DFT results

DFT-LDA run on rhombohedral Ni3Pt in R-3m, (11-20) face, slab thickness = 5.2 Å finished: WF = 4.75 eV
DFT-LDA run on tetragonal ordered Mg0.25Cd0.5Hg0.25Se in I-42m finished: orientationally averaged effective hole mass (harmonic average) = 0.178 m0
DFT (PBEsol) run on orthorhombic BrH4ILi2O2 in Pmm2, N_O (site 1 of 2), 1 out of 8 finished: unit-cell parameter a = 4.188 angstrom, lattice parameter b = 6.071 angstrom, lattice constant c = 5.409 angstrom, average distance from the dopant site to its 2 nearest neighbors = 1.046 angstrom, atomic volume change ΔΩ/Ω_0 = 0.496 %
HSE06 hybrid DFT run on tetragonal OZn in I4cm, (110) face, slab thickness = 9.0 Å finished: surface energy σ = 0.99 J m-2
DFT (PBEsol) run on Ba2GeAs2 in P21/c finished: median optical transition energy = 2.668 eV
HSE06 hybrid DFT run on rhombohedral AgO2Tl in R-3m, (11-20) face, slab thickness = 5.1 Å (remark: doubtful: this k-mesh is coarse for a metal) finished: E_vac − E_CBM = 4.57 eV
r2SCAN meta-GGA run on orthorhombic ordered Zr0.75Ti0.25N in Cmmm, V_N^{0} (next to 2 Ti and 4 Zr), 32-atom simulation cell, with respect to the elemental phases finished: ΔE_f = 3.21 eV
r2SCAN meta-GGA run on Sc5Ti3N8 in R-3m, neutral N vacancy (next to 4 Sc and 2 Ti), 32-atom cell finished: average outward breathing displacement of the defect's nearest neighbours = 0.061 angstrom, largest displacement of a host atom = 0.108 angstrom
DFT (PBEsol) run on Fe3Pt in Pm-3n, neutral Pt vacancy, 32-atom cell finished: DOS within ~0.4 eV of E_F = 0.900 states/eV per atom, spin polarization near E_F = -40.26 %, total spin magnetic moment of the cell = 67.46 μB, largest single-site spin moment (m_max) = 2.749 μB
MACE-MPA-0+D3(BJ) (machine-learned potential) run on Cu2CdO4 in I41/a finished: E_form = -0.83 eV atom⁻¹
r2SCAN meta-GGA run on CsCl-type InPd, Be_Pd, 1 out of 16 finished: DOS within ~0.4 eV of E_F = 0.311 states/eV per atom
DFT (PBEsol) run on Ag6Al in C2/m, (001) surface, 12.6 Å film finished: WF = 4.22 eV
Stillinger-Weber (force field) run on monoclinic CdHg4S6Zn in Cm finished: polycrystalline shear modulus in the Voigt-Reuss-Hill approximation = 26.17 GPa, VRH-averaged elastic modulus E = 69.50 GPa, ν_H = 0.328, v_L (polycrystal) = 3.900 km/s, aggregate shear-wave velocity V_S = 1.973 km/s, θ_D^el = 227.9 K
r2SCAN meta-GGA run on trigonal Cd5Se6Zn in P31m, (10-10) face, slab thickness = 6.4 Å finished: mean nearest-neighbour (NN) spacing = 2.548 angstrom, slab thickness d between the centres of the outermost atoms = 4.675 angstrom, separation of the closest pair of atoms = 2.453 angstrom
r²SCAN+SOC run on MoIr3 in P63/mmc, Cu substituting for Mo, 1 in 6 finished: ΔE_sub = 1.49 eV
revTPSS run on trigonal Co2Ga2Sn in P-3m1 finished: E_form = -0.20 eV atom⁻¹